{"compound": "(111)-oriented CoSi2 with a bare surface ending in the atomic planes Si, Co, Si", "system": "surface Co atom (bonded to 7 Si, and to O of the adsorbate; 0.5 Å below the adsorbate-free surface's top heavy atom) beside reacted CF3COOH (split into OH (on Co and Si) and C2F3O (on Co and Si)), areal coverage of 0.91 per square nanometer", "method": "r2SCAN ΔSCF on r2SCAN+rVV10 geometries", "remark": "its lab check passed, but had no case like this; other products may be lower", "Co 2p3/2 relative binding energy (substrate line set to zero) [eV]": -0.32, "initial-state contribution to the Co 2p3/2 core-level shift relative to the substrate peak [eV]": -0.10, "final-state contribution to the Co 2p3/2 core-level shift relative to the substrate peak [eV]": -0.22}
{"compound": "initially clean Cu(110) after adsorption of 5.6 O atoms per nm²", "system": "reaction O(g) → O(surface), 0.72 nm² surface cell", "method": "RPBE//r2SCAN+rVV10", "remark": "r2SCAN+rVV10 missed its lab check; a rebuilt layer, which a real surface needn't reach", "mean energy change of the reaction on going from zero to this coverage [eV]": -4.40}
{"compound": "melt-quenched amorphous InGaZnO4 (quench rate 270 K/ps)", "system": "H atom (neighbours Zn at 1.66 Å (which has 4 O), In at 1.93 Å (5 O); nearest O at 2.39 and 2.48 Å) at an O vacancy holding one H (charge -1; as H on metal; the missing O was bonded to 1 In, 1 Ga and 1 Zn; nearest metals Zn at 1.6 Å, In at 2.0 Å, Ga at 2.5 Å, Zn at 3.1 Å and Zn at 3.5 Å)", "method": "HSE06 on r2SCAN geometries", "remark": "such values missed their lab check, which had only other elements; a learned potential made the glass; it may ionize in a larger cell; metals trap two of the electrons, and in HSE06 such forms are almost never as stable as charge +1; includes a lasting rearrangement of the glass", "quadrupolar coupling C_Q(²H) [MHz]": -0.041, "asymmetry parameter of the nuclear quadrupole interaction": 0.62}
{"compound": "hydrogenated amorphous silicon, with 10% H (modelled as H12Si108)", "system": "reaction Si-Si + NH3 → Si-NH2 + H-Si of one molecule with one Si-Si bond, mean over 3 typical bonds", "method": "rev-vdW-DF2 on r2SCAN+rVV10 geometries", "remark": "the same calculation in r2SCAN+rVV10 missed its lab check on reaction energies; a learned potential made the glass; some cells of the glass have a lower form; many such bonds gave no path; at some sites the search may have missed a lower form", "ΔrE relative to the infinitely separated molecule and glass, negative if exoergic [eV]": 1.40}